Task: estimate the r2SCAN result for Zn2Mn3Ge5 [P2_1/m] (remark: the magnetic order is undecided).
Answer: magnetic moment per atom 0.94 Bohr magnetons per atom

Task: estimate the r2SCAN+rVV10 result for TiSiOF6 [Cc].
Answer: magnetic moment per atom 0.00 Bohr magnetons per atom

Q: What does r2SCAN give for Ta2Sc2N [R-3m]?
A: The magnetic moment per atom is 0.00 Bohr magnetons per atom.

Q: What does r2SCAN give for WTiN3 [P2/m]?
A: The magnetic moment per atom is 0.00 Bohr magnetons per atom.

Task: estimate the r2SCAN+U result for MnSrGeO5 [C2/m].
Answer: magnetic moment per atom 0.00 Bohr magnetons per atom

Q: What does r2SCAN+U give for NiRe2O8 (nickel(II) perrhenate) [P-3m1] (remark: the magnetic order is undecided)?
A: The magnetic moment per atom is 0.18 Bohr magnetons per atom.

Q: What does r2SCAN give for Mo2MgCuN3 [P3m1]?
A: The magnetic moment per atom is 0.00 Bohr magnetons per atom.

Task: estimate the r2SCAN result for HoPdAs [Pnma] (remark: 4f moments left out).
Answer: magnetic moment per atom 0.00 Bohr magnetons per atom